Computed values

ordered VGe0.25Si1.75 in C2, monoclinic; GGA-PBEsol; ⟨d⟩ from the V site to its 10 NNs: 2.580 Å